Crystal	Symmetry	Theory	Result
Cd2CuGeO4	Cm	SevenNet-0 (machine-learned potential)	mean atomic volume 14.3 Å³ per atom
Zr3Mo3C2N4	P-3m1	r²SCAN+D3(BJ)-ATM	mean atomic volume 11.6 Å³ per atom
In2GaAs2Sb	Imm2	PET-OMat-S (machine-learned potential)	softest optical mode frequency at q = 0 (negative if unstable) 52.57 cm⁻¹
NiAs-type zirconium monotelluride	-	DFT (PBEsol)	ΔH_f -0.96 eV atom⁻¹